Compound; Symmetry; Case; Functional; Remark; Highest zone-center phonon frequency [cm⁻¹]
Ga2Li2ScCa; P-3m1; +4.5% biaxial strain in the (0001) plane; PET-OMat-S (machine-learned potential); without LO-TO splitting; 332